Computed values

Compound & Symmetry & System & Functional & Electron DOS effective mass (G0W0) [m0] \\
\hline
β-indium(III) sulfide & - & start: r²SCAN, carriers: electrons & G₀W₀@r2SCAN, with spin-orbit coupling where it matters, at 300 K & 0.18 \\
SrAgP & P6$_{3}$/mmc, #194 & start: r²SCAN, carriers: electrons & G₀W₀@r2SCAN, with spin-orbit coupling where it matters, at 300 K & 0.11 \\
CsZn₄P₃ (cesium zinc phosphide) & P4/mmm & start: r²SCAN, carriers: electrons & G₀W₀@r2SCAN, with spin-orbit coupling where it matters, at 300 K & 0.63 \\
Sr$_{3}$Zr$_{2}$O$_{7}$ & I4/mmm, #139 & start: r²SCAN, carriers: electrons & G₀W₀@r2SCAN, with spin-orbit coupling where it matters, at 300 K & 1.01 \\